gas-phase reaction LaCl2(NEt2) → LaCl2 + NEt2 | a collision-limit estimate on r²SCAN-D4//PBE0-D3(BJ) (remark: not checked against measurements) | upper bound on log10(k∞/s⁻¹) at 200 °C -19.3 | upper bound on log10(k∞/s⁻¹) at 300 °C -12.6 | upper bound on log10(k∞/s⁻¹) at 400 °C -7.9